RPBE at r2SCAN's lattice run on 4H-SiC, O-for-C substitution, 4H polytype, charge 0, Cs symmetry, atom: the defect's O, with 2 Si as neighbours finished: single-atom (Einstein) wavenumber (stiffest axis, with all other atoms held) = 729 cm-1
transition-state theory on optB88-vdW//r2SCAN+rVV10 run on bare Cu(111), reaction [C5H9O2]* + HfCl4 → Cl* + [C5H9O2]HfCl3* at a full inhibitor layer of pivalic acid (bound by tBuCOOH → C5H9O2* + ½ H2; 3.4 per nm²), 1.48 nm² cell, gas at 10 Pa (remark: not checked against measurements; from a constrained structure, not a true saddle; the top may be a constrained point on the way into the layer; with estimated vibrations) finished: Arrhenius activation energy of the reaction from the adsorbed state (250 °C) = 0.76 eV, log10 of the rate constant of the reaction from the adsorbed state in s⁻¹ (250 °C) = 6.3, log10 of the forward rate per site in s⁻¹, ignoring the reverse reaction (250 °C) = -2.7
rev-vdW-DF2 run on Mo(PF3)* ⟶ Mo* + PF3* dissociation on the Si-terminated (112) facet of MoSi2 (tetragonal phase) finished: Mo-P distance in the transition state (breaking bond) = 3.99 Å, magnitude of the transition state's imaginary frequency (rigid slab) = 41 cm-1, net Bader charge on the adsorbate in the transition state = 0.02 e, zero-point correction to the forward barrier = -0.03 eV
r2SCAN+rVV10 run on one H atom on unsupported pristine single-layer graphene, transition-state structure for through-plane transport finished: harmonic wavenumber of the guest with the sheet held still (highest mode) = 1775 cm-1, harmonic wavenumber of the guest with the sheet held still (2nd highest mode) = 1174 cm-1, harmonic wavenumber of the guest with the sheet held still (3rd highest mode, negative if imaginary) = -1599 cm-1
LDA run on antiparallel PtSe2 bilayer undergoing an interlayer translation from the AbC AcB to the AbC BaC registry, under 4 GPa of vertical compressive stress, atomic planes lettered upward, capitals mark anions (remark: not checked against measurements) finished: lattice constant (fixed at the lone layer's) = 3.679 Å, change in the electrostatic potential step (vacuum above minus below) = -277.4 mV, switchable 2D polarization (half the magnitude of the change in the vertical dipole per area) = 1.228 pC/m, sliding barrier = 73.03 meV per unit cell, sliding barrier per area = 6.232 meV/Å², peak interlayer shear stress = 1456 MPa
PBEsol run on rutile TiO2 supercell (8 formula units) containing 1 oxygen vacancy and 2 Sc substituting for Ti, lowest arrangement found, (110) film clamped to the lattice of RuO2, space group Imm2, the ideal rutile cell's axes a ≤ b, single domain at 0 K and fixed strain (remark: the same calculation in r2SCAN+rVV10 missed its lab check; for one orientation of the dopants; undoped rutile TiO2 comes out much too soft) finished: permittivity between fields of ±1 MV/cm (normal to the film) = 18.3, polarization induced by 1 MV/cm (normal to the film, in the stiffer sense) = 1.52 μC/cm², energy density stored at 1 MV/cm (normal to the film, in the stiffer sense) = 0.76 J/cm³
r2SCAN+rVV10 run on CH3-functionalized a-SiO2 with 4.1 Si-CH3 sites per nm², C atom (in C4H8O; bonded to H, O and C, and to C of the surface) of reacted butanal (turned into C5H11O (with CH3 from the slab, on Si)), surface coverage 0.69 nm⁻² (remark: one small patch, and a learned potential made the glass; other products may be lower) finished: bond length C-H = 1.09 Å, bond length C-O = 1.45 Å, bond length C-C = 1.52 Å, bond length C-C (to the surface) = 1.52 Å, height above the adsorbate-free surface's top heavy atom = -1.1 Å
HSE06 on r2SCAN geometries run on amorphous In2O3, In atom (neighbours O at 2.17, 2.18, 2.20, 2.24 and 2.26 Å; nearest metal In at 3.17 Å; 1.98 Å from the defect) at an O vacancy (charge +1; the missing O was bonded to 3 In; nearest metals In at 1.9 Å, In at 2.0 Å, In at 2.9 Å, In at 3.6 Å and In at 3.7 Å) (remark: not checked against measurements; a learned potential made the glass; it may ionize in a larger cell; this method's Ga and In couplings were 30 to 70% too small in two measured radicals; the isotropic part lacks core polarization; this form is never the stable one in HSE06) finished: isotropic ¹¹⁵In hyperfine coupling = 1460 MHz, principal ¹¹⁵In hyperfine value (smallest in size) = 1419 MHz, principal ¹¹⁵In hyperfine value (middle in size) = 1422 MHz, principal ¹¹⁵In hyperfine value (largest in size) = 1539 MHz
r2SCAN+rVV10 run on HfCl4 on clean Ru(10-10), undissociated, 1.09 molecules/nm² finished: shortest bond from adsorbate Hf to surface Ru = 2.56 Å, shortest bond from adsorbate Cl to surface Ru = 2.43 Å, largest change in Hf-Cl bond length on adsorption = 0.212 Å
ωB97M-V//ωB97X-D3(BJ) run on the gas-phase protolysis Zn(C2H5)2 + N2H4 → Zn(NH2NH)(C2H5) + C2H6 finished: Eckart tunneling factor at the highest transition state (100 °C) = 7.5, Eckart tunneling factor at the highest transition state (200 °C) = 3, Eckart tunneling factor at the highest transition state (300 °C) = 2, Eckart tunneling factor at the highest transition state (400 °C) = 1.6
r2SCAN on r2SCAN+rVV10 geometries run on OSG (SiCOH) with one methyl group per three Si atoms (modeled as Si30C10O55H30), one CO molecule, most stable site in a single supercell, center 3.27 Å from the nearest unperturbed host atom, shortest guest–host distance d(O–H) = 2.89 Å (remark: not checked against measurements; the glass is a bond-switching model; a lower site may be missing) finished: solution energy (from the free gas, negative if bound) = -0.10 eV
r2SCAN+rVV10//rev-vdW-DF2 run on CH2C(C)CH adsorbed at the Ru/Si-terminated (110) face of CsCl-type RuSi (remark: the same calculation in rev-vdW-DF2 missed its lab check) finished: formation energy (against CH4(g) and H2(g)) = 6.15 eV